Relaxed structures from a DFT study of the gas-phase protolysis Co(acac)2 + CH3CH(CH3)OH → Co(CH3CH(CH3)O)(acac) + Hacac; Hacac: acetylacetone (enol), acac: acetylacetonate

They can include metastable forms and fragments. Learned potentials proposed many of the starting structures.

A free molecule (8 C, 1 Co, 14 H and 3 O atoms, quartet), relaxed in ωB97X-D3(BJ):
26
pbc="F F F"
Co -0.304 -0.895 0.59
C 1.224 -2.011 -1.995
H 2.07 -2.045 -1.29
H 1.581 -2.344 -2.984
H 0.895 -0.96 -2.093
C 0.072 -2.879 -1.491
H 0.43 -3.926 -1.432
C -1.127 -2.834 -2.436
H -0.862 -3.196 -3.443
H -1.5 -1.799 -2.524
H -1.943 -3.459 -2.043
O -0.32 -2.491 -0.196
C 2.272 1.803 2.577
H 2.388 1.252 3.523
H 3.163 1.591 1.966
H 2.216 2.879 2.784
C 1.051 1.285 1.857
O 1.07 0.039 1.585
C 0.001 2.169 1.544
H 0.117 3.211 1.841
C -1.192 1.809 0.889
C -2.244 2.858 0.629
H -3.181 2.552 1.12
H -2.444 2.903 -0.453
H -1.949 3.852 0.99
O -1.485 0.635 0.484

The reactants' complex (13 C, 1 Co, 22 H and 5 O atoms, quartet), relaxed in ωB97X-D3(BJ):
41
pbc="F F F"
Co 0.039 -0.419 0.353
C -2.001 1.774 -2.709
H -2.37 0.898 -3.263
H -2.78 2.547 -2.682
H -1.123 2.156 -3.253
C -1.564 1.33 -1.329
O -0.666 0.436 -1.309
C -2.161 1.934 -0.2
H -2.923 2.692 -0.383
C -1.856 1.636 1.142
C -2.576 2.382 2.243
H -3.076 1.652 2.898
H -3.314 3.099 1.861
H -1.833 2.914 2.858
O -0.997 0.786 1.536
C 2.252 -3.077 -2.383
H 3.279 -2.968 -2
H 2.154 -2.408 -3.252
H 2.091 -4.116 -2.702
C 1.276 -2.632 -1.315
O 1.424 -1.453 -0.886
C 0.293 -3.539 -0.865
H 0.272 -4.531 -1.317
C -0.619 -3.275 0.171
C -1.556 -4.371 0.625
H -1.381 -4.568 1.694
H -1.43 -5.302 0.056
H -2.594 -4.017 0.526
O -0.737 -2.174 0.799
C 1.76 2.484 -0.034
H 0.666 2.527 0.075
H 2.152 3.512 0.013
H 1.989 2.071 -1.029
C 2.382 1.635 1.067
H 3.482 1.66 0.974
C 1.984 2.078 2.464
H 2.485 1.46 3.224
H 0.896 1.976 2.594
H 2.268 3.13 2.624
O 1.983 0.25 0.934
H 2.431 -0.171 0.181
